First-principles data

HSE (33% exact exchange) with PBEsol spin-orbit shift predicts that Be-doped GaAs (10^19.83 cm⁻³) grown at 875 °C with an anion share of 0.6 has an acceptor depth of 0.0205 eV. DFT-r2SCAN gives GdZrP (space group I4/mmm) a formation energy from the elements of -1.18 eV/atom.